With a learned potential, we obtain for N₃ReSc (Cmcm, #63) a height above the crystal of the lowest other structure that a search finds, as a learned potential, and not DFT, relaxes both of -8 meV per atom.